First-principles data

r2SCAN meta-GGA predicts that CuGaGeS4 (I-4) has a shear modulus of 33.6 GPa, a Young's modulus of 83.0 GPa, a Poisson ratio of 0.24, a density of 3.93 g/cm³, a hydrostatic bulk modulus of 52.4 GPa and a universal anisotropy index of 0.74. Experimentally, CuGaGeS4 (tetragonal) has a density of 3.88 g/cm³ (calculated from lattice parameters, X-ray). r2SCAN meta-GGA gives stannite Cu2CdSnSe4 a colour CIELAB (L*) of 57, a colour CIELAB (a*) of -1, a colour CIELAB (b*) of -1 and a colour CIELAB (C*) of 1. r2SCAN+rVV10 shifted to the HSE06 gap gives Na3LaSm2Se6 (C2/m) a refractive index at 589 nm (perpendicular to the ab plane) of 2.43, a refractive index at 589 nm (along b) of 2.60 and a refractive index at 589 nm (along a) of 2.60. r2SCAN meta-GGA gives Y4Ag3 (I4/mmm) a resistivity times mean free path along worst axis of 43.1 ×10⁻¹⁶ Ω m² and a spin polarisation of current of -18 %. r2SCAN meta-GGA gives Sc3ZrNi (C2/m) an electrons per atom (filled shells, Sc 3d) of 1.9, a band centre from the Fermi level (filled shells, Sc 3d) of -1.38 eV, an electrons per atom (filled shells, Zr 4d) of 3.3, a band centre from the Fermi level (filled shells, Zr 4d) of -1.05 eV, an electrons per atom (filled shells, Ni 3d) of 8.9 and a band centre from the Fermi level (filled shells, Ni 3d) of -2.16 eV. HSE06 hybrid DFT gives Y6TeSe3S2 (C2/m) a calculated band gap of 0.00 eV. r2SCAN meta-GGA gives In5Ga2Sn2 (C2/m) an elastic constant (C46) of -6.2 GPa. r2SCAN meta-GGA predicts that Fr3La(PO4)2 (P-3m1) has a hole mass (in the ab plane) of 9.0 m_e and a hole mass (along c) of 7.3 m_e. r2SCAN meta-GGA gives Ti3Ir2Zn (P-3m1) (remark: elastically unstable) an elastic constant (C11) of 288 GPa, an elastic constant (C12) of 171 GPa, an elastic constant (C13) of 112 GPa, an elastic constant (C33) of 204 GPa, an elastic constant (C44) of -34.9 GPa and an elastic constant (C14) of 5.4 GPa. r2SCAN meta-GGA gives Sr3Ag3Al (C2/m) an elastic constant (C44) of 13.3 GPa, an elastic constant (C55) of 17.2 GPa, an elastic constant (C66) of 16.2 GPa, an elastic constant (C15) of -3.5 GPa, an elastic constant (C25) of 2.9 GPa and an elastic constant (C35) of -1.2 GPa. r2SCAN meta-GGA predicts that Sr5Al2Si2N8 (Pbcn) has a volume of 14.4 Å³ per atom. r2SCAN meta-GGA gives BaCuTiS3 (Cmcm) a field gradient Vzz (Ba) of 4.83 ×10²¹ V/m², a field gradient's asymmetry (Ba) of 0.40, a quadrupole coupling size (Ba) of 27.5 MHz, a highest NQR line (Ba) of 14.1 MHz, a field gradient Vzz (Cu) of 0.30 ×10²¹ V/m² and a field gradient's asymmetry (Cu) of 0.21. r2SCAN+rVV10 predicts that Li2In2Te3Se (C2) has a bulk over shear modulus of 2.37, a longitudinal sound speed of 3.12 km/s, a transverse sound speed of 1.62 km/s, a mean sound speed of 1.81 km/s, a Debye temperature of 172 K and a minimum lattice thermal conductivity of 0.36 W/(m K). r2SCAN meta-GGA predicts that LiNi6Si6 (P6/mmm) has a mean Bader charge (Li) of 0.87 e, a mean Bader charge (Ni) of -0.42 e and a mean Bader charge (Si) of 0.28 e. r2SCAN meta-GGA predicts that PaInGe2 (P4/mmm) has a volume of 21.0 Å³ per atom. r2SCAN+rVV10 shifted to the HSE06 gap gives Cs2PrErSe4 (P2/m) a refractive index at long wavelengths of 2.29, an electronic permittivity of 5.25, a refractive index at 589 nm of 2.45, a birefringence at long wavelengths of 0.087, a birefringence at 589 nm of 0.125 and an onset of direct absorption at 1 per μm of 3.05 eV.